{"formula": "CaY2Co", "sg": "P4/mmm", "xc": "DFT-r2SCAN", "mean Bader charge (Ca) [e]": 1.00, "mean Bader charge (Y) [e]": 0.66, "mean Bader charge (Co) [e]": -2.20}
{"formula": "orthorhombic Ag5SbS4", "sg": "No. 71", "xc": "DFT-r2SCAN", "mean Bader charge (Ag) [e]": 0.40, "mean Bader charge (Sb) [e]": 1.30, "mean Bader charge (S) [e]": -0.83}
{"formula": "orthorhombic GaHg2KBr4", "sg": "No. 70", "xc": "r2SCAN+rVV10", "mean Bader charge (K) [e]": 0.86, "mean Bader charge (Hg) [e]": -0.01, "mean Bader charge (Ga) [e]": 1.40, "mean Bader charge (Br) [e]": -0.56}
{"formula": "Fe5Rh2Pt", "sg": "I4/mmm", "xc": "DFT-r2SCAN", "mean Bader charge (Fe) [e]": 0.51, "mean Bader charge (Rh) [e]": -0.67, "mean Bader charge (Pt) [e]": -1.24}
{"formula": "orthorhombic InAu5La6", "sg": "No. 71", "xc": "DFT-r2SCAN", "mean Bader charge (La) [e]": 1.44, "mean Bader charge (Au) [e]": -1.54, "mean Bader charge (In) [e]": -0.94}
{"formula": "monoclinic PdFeLaSb2", "sg": "No. 11", "xc": "DFT-r2SCAN", "mean Bader charge (La) [e]": 1.58, "mean Bader charge (Fe) [e]": 0.03, "mean Bader charge (Pd) [e]": -0.61, "mean Bader charge (Sb) [e]": -0.50}
{"formula": "orthorhombic PuGd2O6", "sg": "No. 71", "xc": "r2SCAN+U", "mean Bader charge (Gd) [e]": 2.19, "mean Bader charge (Pu) [e]": 2.70, "mean Bader charge (O) [e]": -1.18}
{"formula": "TaWMo", "sg": "Fmm2", "xc": "DFT-r2SCAN", "mean Bader charge (Ta) [e]": 0.40, "mean Bader charge (W) [e]": -0.28, "mean Bader charge (Mo) [e]": -0.11}
{"formula": "orthorhombic GaPtRuMg", "sg": "No. 47", "xc": "DFT-r2SCAN", "mean Bader charge (Mg) [e]": 1.62, "mean Bader charge (Ru) [e]": -0.76, "mean Bader charge (Pt) [e]": -1.34, "mean Bader charge (Ga) [e]": 0.48}
{"formula": "monoclinic MnSrOSe", "sg": "No. 11", "xc": "DFT-r2SCAN", "mean Bader charge (Sr) [e]": 1.58, "mean Bader charge (Mn) [e]": 1.12, "mean Bader charge (O) [e]": -1.41, "mean Bader charge (Se) [e]": -1.28}
{"formula": "orthorhombic titanium monoaluminide", "sg": "No. 51", "xc": "DFT-r2SCAN", "mean Bader charge (Ti) [e]": 0.73, "mean Bader charge (Al) [e]": -0.73}
{"formula": "trigonal SnNi10P3", "sg": "No. 164", "xc": "DFT-r2SCAN", "mean Bader charge (Ni) [e]": 0.07, "mean Bader charge (Sn) [e]": 0.52, "mean Bader charge (P) [e]": -0.42}
{"formula": "monoclinic Fe2FrCl8", "sg": "No. 12", "xc": "r2SCAN+U+rVV10", "mean Bader charge (Fr) [e]": 0.91, "mean Bader charge (Fe) [e]": 1.60, "mean Bader charge (Cl) [e]": -0.51}
{"formula": "monoclinic C3H3N3O2", "sg": "No. 14", "xc": "r2SCAN+rVV10", "mean Bader charge (C) [e]": 0.81, "mean Bader charge (H) [e]": 0.31, "mean Bader charge (O) [e]": -0.51, "mean Bader charge (N) [e]": -0.78}
{"formula": "ungemachite (K3Na8Fe(NO3)2(SO4)6·6H2O)", "xc": "r2SCAN+U+rVV10", "mean Bader charge (K) [e]": 0.89, "mean Bader charge (Na) [e]": 0.90, "mean Bader charge (Fe) [e]": 2.04, "mean Bader charge (N) [e]": 0.88, "mean Bader charge (H) [e]": 0.63, "mean Bader charge (S) [e]": 4.08}
{"formula": "tetragonal Mg5La4Ba", "sg": "No. 123", "xc": "DFT-r2SCAN", "mean Bader charge (Ba) [e]": 0.86, "mean Bader charge (La) [e]": 0.64, "mean Bader charge (Mg) [e]": -0.68}
{"formula": "orthorhombic SnP2N4", "sg": "No. 35", "xc": "DFT-r2SCAN", "mean Bader charge (Sn) [e]": 1.29, "mean Bader charge (P) [e]": 3.65, "mean Bader charge (N) [e]": -2.15}
{"formula": "orthorhombic ZnZrHf2N", "sg": "No. 63", "xc": "DFT-r2SCAN", "mean Bader charge (Hf) [e]": 1.23, "mean Bader charge (Zr) [e]": 1.19, "mean Bader charge (Zn) [e]": -1.64, "mean Bader charge (N) [e]": -2.01}
{"formula": "orthorhombic Zn3PdBa2", "sg": "No. 69", "xc": "DFT-r2SCAN", "mean Bader charge (Ba) [e]": 1.19, "mean Bader charge (Pd) [e]": -1.08, "mean Bader charge (Zn) [e]": -0.43}
{"formula": "tetragonal ordered YIn0.5Ga4.5", "sg": "No. 123", "xc": "DFT-r2SCAN", "mean Bader charge (Y) [e]": 1.50, "mean Bader charge (In) [e]": 0.22, "mean Bader charge (Ga) [e]": -0.36}
{"formula": "BaIrAuBi2", "sg": "P21/m", "xc": "r2SCAN+rVV10", "mean Bader charge (Ba) [e]": 1.30, "mean Bader charge (Ir) [e]": -1.07, "mean Bader charge (Au) [e]": -0.65, "mean Bader charge (Bi) [e]": 0.21}
{"formula": "monoclinic MoO5P", "sg": "No. 9", "xc": "r2SCAN+U", "mean Bader charge (Mo) [e]": 2.73, "mean Bader charge (P) [e]": 3.90, "mean Bader charge (O) [e]": -1.33}
{"formula": "triclinic Ti2Fe4O9", "sg": "No. 1", "xc": "r2SCAN+U", "mean Bader charge (Fe) [e]": 1.70, "mean Bader charge (Ti) [e]": 2.36, "mean Bader charge (O) [e]": -1.28}
{"formula": "Ba2GeSbSe5", "sg": "Cmc21", "xc": "r2SCAN+rVV10", "mean Bader charge (Ba) [e]": 1.46, "mean Bader charge (Ge) [e]": 0.79, "mean Bader charge (Sb) [e]": 1.00, "mean Bader charge (Se) [e]": -0.94}
{"formula": "monoclinic Mo6CuTe6", "sg": "No. 12", "xc": "r2SCAN+rVV10", "mean Bader charge (Cu) [e]": 0.28, "mean Bader charge (Mo) [e]": 0.47, "mean Bader charge (Te) [e]": -0.51}
{"formula": "tetragonal Cu6EuP2", "sg": "No. 123", "xc": "DFT-r2SCAN", "mean Bader charge (Eu) [e]": 1.45, "mean Bader charge (Cu) [e]": 0.06, "mean Bader charge (P) [e]": -0.91}
{"formula": "monoclinic Sr6P2NCl3", "sg": "No. 12", "xc": "r2SCAN+rVV10", "mean Bader charge (Sr) [e]": 1.45, "mean Bader charge (P) [e]": -2.01, "mean Bader charge (N) [e]": -2.03, "mean Bader charge (Cl) [e]": -0.89}
{"formula": "monoclinic Zr2CN", "sg": "No. 15", "xc": "DFT-r2SCAN", "mean Bader charge (Zr) [e]": 2.02, "mean Bader charge (C) [e]": -2.14, "mean Bader charge (N) [e]": -1.91}
{"formula": "Ni2Pt7", "sg": "P-31m", "xc": "DFT-r2SCAN", "mean Bader charge (Ni) [e]": 0.58, "mean Bader charge (Pt) [e]": -0.17}
{"formula": "orthorhombic VNaRb2Se4", "sg": "No. 70", "xc": "r2SCAN+rVV10", "mean Bader charge (Rb) [e]": 0.82, "mean Bader charge (Na) [e]": 0.84, "mean Bader charge (V) [e]": 1.43, "mean Bader charge (Se) [e]": -0.98}
{"formula": "monoclinic Ag5YSr2S6", "sg": "No. 12", "xc": "DFT-r2SCAN", "mean Bader charge (Ag) [e]": 0.34, "mean Bader charge (Sr) [e]": 1.55, "mean Bader charge (Y) [e]": 2.03, "mean Bader charge (S) [e]": -1.14}
{"formula": "Ni9InAl2", "sg": "P4/mmm", "xc": "DFT-r2SCAN", "mean Bader charge (Ni) [e]": -0.51, "mean Bader charge (In) [e]": 0.55, "mean Bader charge (Al) [e]": 2.03}